First-principles data

Formula  System  Method  Remark  Core-level Rh 3d5/2 binding energy (from the Fermi level, calibrated to one measured line) [eV]  Core-level Rh 3d5/2 binding-energy shift (relative to the substrate's own line) [eV]
Rh(111) (clean surface)  surface Rh atom (bonded to 9 Rh, and to C of the adsorbate; 0.1 Å above the adsorbate-free surface's top heavy atom; one of 2 alike) beside intact adsorbed CpH, surface concentration Γ = 1.01 nm⁻²  RPBE ΔSCF on r²SCAN+rVV10 geometries  its lab check passed, but had no case like this  306.91  -0.31